Computed values

Compound	Space group	Case	Method	Median free path (heat carriers) [nm]	Median speed (heat carriers) [km/s]	Median lifetime (heat carriers) [ps]
monoclinic RbFeS2	No. 15	calculated at 600 K	r²SCAN+rVV10	3.2	2.2	1.5
monoclinic CaLaNiFeO6	No. 7	calculated at 300 K	r²SCAN+U	32	3.3	7.8
orthorhombic CdBeTe2	No. 33	calculated at 600 K	r²SCAN+rVV10	110	1.8	43
Ba2YAlS5	Cmc21	at 600 K	r²SCAN+rVV10	13	2.1	6.0
beta-OsP4	-	calculated at 600 K	r²SCAN	88	4.0	20
tetragonal AgAlGeS4	No. 82	calculated at 300 K	r²SCAN	68	2.1	32
pseudobrookite MgTi2O5	-	calculated at 300 K	r²SCAN	64	4.3	11
monoclinic SrGa4O7	No. 15	calculated at 300 K	r²SCAN	37	2.6	12
tetragonal Nb5Ge3	No. 140	calculated at 600 K	r²SCAN	23	3.1	7.8
Ca2CdAs2	Cmc21	at 300 K	r²SCAN+rVV10	36	2.3	12
rhombohedral RbGdS2	No. 166	calculated at 600 K	r²SCAN+rVV10	12	2.0	5.7
cubic MgHfIrAl	No. 216	calculated at 300 K	r²SCAN	35	2.3	16
CdSeO3	Pnma	at 600 K	r²SCAN	7.2	2.1	3.3
orthorhombic Sr2Fe3O3Se2	No. 55	calculated at 600 K	r²SCAN	4.1	2.5	1.6
cubic TaW7	No. 229	calculated at 300 K	r²SCAN	150	2.4	61
MgCdTeSe	Cc	at 300 K	r²SCAN+rVV10	120	1.8	61
beta-KBiP2Se6	-	calculated at 300 K	r²SCAN+rVV10	19	1.4	10
cubic RhPSe	No. 198	calculated at 600 K	r²SCAN	68	3.4	17
monoclinic Y2Cl3	No. 12	calculated at 600 K	r²SCAN+rVV10	11	2.2	4.7
monoclinic ordered Hg0.5Cd0.5O	No. 12	calculated at 600 K	r²SCAN	25	2.2	12
tetragonal ThOTe	No. 129	calculated at 300 K	r²SCAN+rVV10	16	2.1	10
orthorhombic SrPdPt2O6	No. 65	calculated at 300 K	r²SCAN	170	2.8	49
CrV2S6	P2/c	at 300 K	r²SCAN+rVV10	56	2.9	17
MgVO2	Fd-3m	at 600 K	r²SCAN+U	47	4.6	12